[PW6B95-D3(BJ)//ωB97X-D3(BJ)] entrance-channel complex of the gas-phase Si(OCH₃)₄ + Al(CH₃)₃ → Si(CH₃)(OCH₃)₃ + Al(CH₃O)(CH₃)₂ exchange reaction, singlet (remark: not checked against measurements): relative enthalpy at 298 K (vs. separated reactants) = -79.2 kJ mol⁻¹
[scalar-relativistic CCSD(T)] isolated Al⁰–Ge⁰ atom pair, lowest electronic state found, head-on collision, by centre-of-mass energy (remark: not checked against measurements): turning-point distance for a collision energy of 1 eV = 1.806 angstrom, turning-point distance for a collision energy of 3 eV = 1.690 angstrom, turning-point distance for a collision energy of 10 eV = 1.470 angstrom, turning-point distance for a collision energy of 30 eV = 1.200 angstrom, turning-point distance for a collision energy of 100 eV = 0.905 angstrom, turning-point distance for a collision energy of 300 eV = 0.688 angstrom
[r²SCAN+rVV10] Si0.5Ge0.5(100)-(2×1), with one F on each dimer atom, etch step F2(g) → F (on a further Si) + F (on the site's own Si and its neighbour Ge), with the surface's Si-Ge parted (the first reaction of F2 near the Si-Si back bond of (*Ge)(*GeF)(*Si)SiF), at a site with one Si that starts bonded to F at 1.59, Si at 2.35, Ge at 2.39 and Ge at 2.47 Å, 1.22 nm² cell (remark: one random arrangement of the alloy; the saddle may be that of another motion): change in outward dipole moment per cell from the initial surface to the transition state = 0.06 e Å, Hirshfeld atomic charge q(Si) of the reacting atom at the TS = 0.21 e
[ωB97M-V//ωB97X-D3(BJ)] gas-phase fragmentation of the ZrCl(OH)₂⁻ anion to ZrCl(OH)⁻ and neutral OH (remark: not checked against measurements): 0 K dissociation energy = 5.22 eV
[transition-state theory on ωB97M-V//r²SCAN+rVV10] a-Ta₂O₅ with a surface OH coverage of 4.7 per nm², reaction [C4H9S]* + Ru(EtCp)2 → EtCp* + [C4H9S]Ru(EtCp) (Ru(EtCp)2 = bis(ethylcyclopentadienyl)ruthenium) at a full inhibitor layer of butanethiol (bound by BuSH + OH* → C4H9S* + H2O; 3.1 per nm²), less one molecule per cell,, 1.27 nm² cell, gas at 10 Pa (remark: not checked against measurements; from a constrained structure, not a true saddle; one patch of a glass that a learned potential made; the products lie above the transition state; the slab has a lower form; with estimated vibrations): log10 of the net rate per site in s⁻¹ at 150 °C, ignoring competing reactions = -17.7, log10 of the net rate per site in s⁻¹ at 250 °C, ignoring competing reactions = -12.4, log10 of the net rate per site in s⁻¹ at 350 °C, ignoring competing reactions = -10.6
[rev-vdW-DF2] reaction HfBr* → Hf* + Br* on Si-terminated HfSi(210) (axes b < c < a) (remark: this method puts whole depositions too far uphill): Δ_rE for separately adsorbed species = 0.97 eV
[hybrid DFT (HSE06)] diamond cubic Si in Fd-3m, #227, Se at a substitutional site (Se_Si): E_ZPL (electron capture, initial charge +2) = 0.65 eV
[B2GP-PLYP-D3(BJ)//ωB97X-D3(BJ)] the gas-phase ion-pair formation e⁻ + ZrCp → Zr⁺ + Cp⁻ + e⁻ (remark: not checked against measurements; a ground state's spin is unsure; an atom's spin-orbit lowering may be too small): reaction threshold energy from thermochemistry at 0 K = 8.78 eV
[DFT (r2SCAN)] low-density non-crystalline InGaZnO₄ (mass density 5.24 g/cm³), O atom (bonded to 2 Ga and 1 Zn; 2.97 Å from the defect) at an O vacancy holding one H (charge +1; as H on metal; the missing O was bonded to 2 In and 2 Zn; nearest metals In at 2.0 Å, Zn at 2.2 Å, In at 2.2 Å, Zn at 2.3 Å and Ga at 3.4 Å) (remark: such values missed their lab check; a learned potential made the glass): ¹⁷O NMR quadrupolar coupling parameter C_Q = 4.15 MHz, EFG asymmetry parameter η = 0.69
[harmonic transition-state theory on RPBE//rev-vdW-DF2] the reaction CH2CH* → CH2* + CH* on Al/Sc-terminated Al3Sc(111): base-10 logarithm of the forward reaction rate constant in s⁻¹ at 200 °C = 3.2, base-10 logarithm of the forward reaction rate constant in s⁻¹ at 300 °C = 5.0, base-10 logarithm of the forward reaction rate constant in s⁻¹ at 400 °C = 6.2, 300 °C reverse rate constant per site at unit coverages, log10(k/s⁻¹) = 2.6
[transition-state theory on optB88-vdW//r²SCAN+rVV10] clean ruthenium (0001) surface, reaction [C4H7O]* + Ru(PhEt)(Et-chd) → [C4H7O]Ru(PhEt)* + Et-chd (Ru(PhEt)(Et-chd) = (1-ethyl-1,4-cyclohexadiene)(ethylbenzene)ruthenium) at a full inhibitor layer of butanal (bound by butanal → C4H7O* + ½ H2; 3.8 per nm²), 1.57 nm² cell, gas at 10 Pa (remark: not checked against measurements; from a constrained structure, not a true saddle; with estimated vibrations): log10 of the net rate per site in s⁻¹ at 150 °C, ignoring competing reactions = -13.8, log10 of the net rate per site in s⁻¹ at 250 °C, ignoring competing reactions = -11.2, log10 of the net rate per site in s⁻¹ at 350 °C, ignoring competing reactions = -9.4
[DFT (r2SCAN)] W in Im-3m, in tension along [110], other stresses relaxed (remark: this method missed its lab check; in r2SCAN an instability sets in before the peak): ideal strength in tension (first peak of the true stress vs. strain curve) = 54.3 GPa, ideal strength to Young's modulus ratio = 0.130
[DFT (r2SCAN)] monoclinic Ga₂O₃ in C2/m, #12, β-gallia-type structure, axes b < c < a, β = 104°, in hydrostatic tension (remark: past the first instability in r2SCAN): minimum Ga–O distance at maximum stress among atoms that are neighbors in the unstrained crystal = 1.88 angstrom, d_max(Ga–O) at peak stress over pairs that are neighbors at zero strain = 2.21 angstrom
[r²SCAN+rVV10] freestanding (011)-oriented ZrO₂ thin film 8 cation layers thick, cut from the ferroelectric orthorhombic Pca2_1 phase, polar axis c, with 4 H2O taken up on each face and 1 × (H⁺ taken off on the positive face and H⁺ added on the negative face) per 38 Å² cell (remark: not checked against measurements): average bond length in cation layer 1 from the positive polar surface = 2.123 angstrom, average bond length in cation layer 2 from the positive polar surface = 2.158 angstrom, average bond length in cation layer 3 from the positive polar surface = 2.148 angstrom, average bond length in cation layer 4 from the positive polar surface = 2.149 angstrom, average bond length in cation layer 5 from the positive polar surface = 2.148 angstrom, average bond length in cation layer 6 from the positive polar surface = 2.150 angstrom
[r²SCAN+rVV10] B3-type Al₀.₇₅Sc₀.₂₅N with Gd at 4.17% cation-site occupancy, stress-free, one quasi-random Al34Sc12Gd2N48 cell: mean Bader net atomic charge on aluminum = 2.48 e, mean Bader net atomic charge on scandium = 1.86 e, mean Bader net atomic charge on gadolinium = 1.84 e, mean Bader net atomic charge on nitrogen = -2.30 e
[DFT (r2SCAN)] alpha-quartz SiO₂ in P3₂21, #154, Li interstitial (Liᵢ), net spin 1 μB at charge 0 and 0 μB at charge -1 (remark: one charge is never the lowest (negative U)): mass-weighted lattice relaxation ΔQ between the 0 and -1 charge states = 11.45 amu^½ Å, maximum atomic displacement between charge states 0 and -1 = 1.47 angstrom
[RPBE//rev-vdW-DF2] splitting of BHOC(CH₃)(CHC(CH₃)(O))* on Cu(111) into co-product adsorbates acetylacetonate (acac*) and BH*, acac: acetylacetonate (remark: not checked against measurements): Δ_rE for separately adsorbed species = 0.69 eV
[transition-state theory on optB88-vdW//r²SCAN+rVV10] a-Al₂O₃ with a surface OH coverage of 7.2 per nm², reaction O-[C3H9Si]* + GaMe3 → O-GaMe2* + [C3H9Si]Me (GaMe3 = trimethylgallium) at a full inhibitor layer of (dimethylamino)trimethylsilane (bound by SiMe3(NMe2) + H* → SiC3H9* + C2H7N; 2.7 per nm²), less one molecule per cell,, 1.11 nm² cell, gas at 10 Pa (remark: not checked against measurements; an unconfirmed saddle; one patch of a glass that a learned potential made; the slab has a lower form; with estimated vibrations): log10 of the net rate per site in s⁻¹ at 150 °C, ignoring competing reactions = -14.6, log10 of the net rate per site in s⁻¹ at 250 °C, ignoring competing reactions = -12.0, log10 of the net rate per site in s⁻¹ at 350 °C, ignoring competing reactions = -10.5
[CCSD(T)//ωB97X-D3(BJ)] reaction Ni(CO)₂(NH₃)(g) + e⁻ → Ni(CO)₂⁻(g) + NH₃(g) (remark: not checked against measurements; spin-contaminated): reaction threshold energy from thermochemistry at 0 K = 0.69 eV
[DFT (r2SCAN)] amorphous indium zinc oxide (In:Zn = 1:2 in atomic ratio) with interstitial fluorine, at a site where it rests at charge -1 as a fluoride ion, with F bonded to Zn at 1.88 Å, Zn at 2.26 Å, Zn at 2.30 Å, Fermi level at the conduction band minimum, against ½F2 (remark: a learned potential made the glass; not checked against measurements; one site in one model): formation energy of the defect in the -1 charge state = -2.53 eV
[harmonic transition-state theory on optB88-vdW//rev-vdW-DF2] dissociation of adsorbed CH₃CH(CH₂)CH₃ into CH₃C(CH₂)CH₃* and H* on Al-terminated Al₃Ti(110) (remark: the same calculation in rev-vdW-DF2 missed its lab check on barriers): base-10 logarithm of the forward reaction rate constant in s⁻¹ at 200 °C = 3.9, base-10 logarithm of the forward reaction rate constant in s⁻¹ at 300 °C = 5.5, base-10 logarithm of the forward reaction rate constant in s⁻¹ at 400 °C = 6.7, 300 °C reverse rate constant per site at unit coverages, log10(k/s⁻¹) = 6.9
[r²SCAN ΔSCF] amorphous mixed oxide of indium, gallium and zinc in the atomic proportions 10:1:1, O atom (neighbours In at 2.11 Å (which has 5 O), In at 2.25 Å (6 O), In at 2.25 Å (5 O), In at 2.30 Å (5 O)), defect-free, quenched sample 4 (remark: not checked against measurements; a learned potential made the glass): core-electron binding energy shift ΔCEBE of O 1s from the O mean in the defect-free film = 0.32 eV
[DFT (r2SCAN)] Sc/F co-substituted polar orthorhombic HfO₂, Sc at 12.5% of the cation sublattice and F at 6.25% of the anion sublattice, stress-free, one quasi-random Hf28Sc4O60F4 cell, single domain, axis 1 the long one and 3 along the polarization as counted from fluorite (remark: not checked against measurements): elastic modulus C11 = 371 GPa, elastic modulus C22 = 393 GPa, elastic modulus C33 = 395 GPa, elastic modulus C23 = 128 GPa, elastic modulus C13 = 102 GPa, elastic modulus C12 = 138 GPa
[r²SCAN + T-matrix and Boltzmann transport] zinc-blende InAs in F-43m, Sb on As's site, neutral, 1e20 defects/cm³ (remark: this method missed its lab check; the host's gap nearly or wholly closes in this functional): relative decrease in lattice thermal conductivity κ_L at 300 K = 19 %, defect-induced thermal resistivity at 300 K = 9.8 m K/kW
[r²SCAN+rVV10//rev-vdW-DF2] chain-breaking step C6* → 2 CCC* on the Al-terminated Al₃Ta(110) slab, chain-C6: a chain of bare carbon atoms (remark: not checked against measurements): Δ_rE for separately adsorbed species = -2.58 eV
[binary-encounter-Bethe (BEB) theory on Hartree-Fock orbitals with an ωB97M-V threshold] gaseous RhI4, name: rhodium tetraiodide (remark: not checked against measurements; its ionization threshold is unsure; Hartree-Fock's electronic state may differ from DFT's): electron-impact total ionization cross section (TICS) at 70 eV = 23.5 Å², electron-impact total ionization cross section (TICS) at 100 eV = 21.8 Å², electron-impact total ionization cross section (TICS) at 200 eV = 16.3 Å², electron-impact total ionization cross section (TICS) at 500 eV = 9.16 Å², electron-impact total ionization cross section (TICS) at 1000 eV = 5.46 Å²
[DFT (r2SCAN)] amorphous mixed oxide of indium, gallium and zinc in the atomic proportions 3:2:1, O atom (bonded to 2 In and 1 Ga; 3.34 Å from the defect) at interstitial H (charge -1; as a hydroxyl; nearest metals Zn at 2.3 Å, Ga at 2.5 Å, In at 2.7 Å, In at 2.7 Å and In at 2.7 Å) (remark: such values missed their lab check; a learned potential made the glass; it may ionize in a larger cell; metals trap two of the electrons, and in HSE06 such forms are almost never as stable as charge +1; includes a lasting rearrangement of the glass): ¹⁷O NMR quadrupolar coupling parameter C_Q = 5.38 MHz, EFG asymmetry parameter η = 0.60
[rev-vdW-DF2] reaction Me-amd* → CH3NC(CH2)NCH3* + H* on Si-terminated IrSi(011) (axes b < a < c), Me-amd: N,N'-dimethylacetamidinate (remark: not checked against measurements): Δ_rE for separately adsorbed species = 0.65 eV
[HSE06 ΔSCF] a-Al₂O₃ on a-SiO₂, O atom (bonded to 3 Al at 1.78 to 1.85 Å; 2.5 Å from the defect's centre; 0.7 Å into the amorphous Al2O3 from the interface) at interstitial H (charge -1; 0.3 Å into the amorphous SiO2 from the interface) in a stack (remark: atoms' shifts narrowly missed their lab check; one small model of the interface; includes a wider rearrangement of the stack; atoms move off their sites): XPS binding-energy shift of O 1s from the same atom's defect-free value = -1.55 eV
[CCSD(T)//ωB97X-D3(BJ)] electron-attachment-induced cleavage of vapor-phase (CH₂SiH₃)₂ into neutral SiH₃CHCH₂SiH₃ and the atomic hydrogen anion, parent molecule: 1,4-disilabutane (remark: not checked against measurements): reaction threshold energy from thermochemistry at 0 K = 3.31 eV
[B2GP-PLYP-D3(BJ)//ωB97X-D3(BJ)] the gas-phase dissociative ionization e⁻ + CClBr → CCl⁺ + Br + 2 e⁻ (remark: this method's mean absolute error is over its lab check's limit): reaction threshold energy from thermochemistry at 0 K = 11.43 eV
[ωB97M-V/SMD//B3LYP-D4 with 12 explicit outer waters] the aqueous equilibrium [WOF5]⁻ + H2O ⇌ [WOF5(OH)]²⁻ + H⁺ (remark: this method missed its lab check; the method's mean absolute error on like measurements is 1.6 log units): ionisation constant pKa at 25 °C = 7.1, ΔG° of reaction at 25 °C = 40.6 kJ mol⁻¹